First-principles data

[one-shot HSE06 on r²SCAN+rVV10 orbitals and geometries] wurtzite AlN (0001) slab model (space group P63mc, 6 cation layers, no substrate), 2 by 2 cell, the positive face taking up 2 Cl⁻ and the negative face the same number of H⁺ for every 33 Å² (remark: not checked against measurements; sensitive to the arrangement of H; the k-mesh can miss a band edge): ionisation energy (polarization's positive face) = 4.55 eV, ionisation energy (polarization's negative face) = 5.64 eV, electron affinity (polarization's positive face) = 3.09 eV, electron affinity (polarization's negative face) = 4.18 eV, calculated band gap (counting any surface states) = 1.5 eV
[RPBE ΔSCF on r²SCAN+rVV10 geometries] 0.25 ML O(hcp)/Ru(0001)-(2×2), C atom (in C2H6N; bonded to 3 H and N; C-N 1.47 Å) of the adsorbed product of the step SiMe3(NMe2) → SiMe3* + NMe2*, coverage 0.99 × 10¹⁴ cm⁻² (remark: its lab check passed, but had no case like this; the product may have lower forms): core-level C 1s binding energy (from the Fermi level, calibrated to one measured line) = 285.17 eV